Within Boltzmann equation in the hybrid HSE06, OsSbS [Fdd2, no. 43] (temperature: 300) is found to have an average κL at 300 K (HSE06, BTE) of 28.45 W m⁻¹ K⁻¹, a LTC in the most thermally resistive direction at 300 K from the phonon Boltzmann equation at the HSE06 level of 24.00 W m⁻¹ K⁻¹, a max-to-min anisotropy ratio of the phonon thermal conductivity at 300 K from HSE06 BTE calculations of 1.34, an average phonon linewidth-to-frequency ratio at 300 K from the Boltzmann transport equation with HSE06 of 0.33 % and a κC/(κP + κC) at 300 K (phonon BTE, HSE06) of 0.58 %.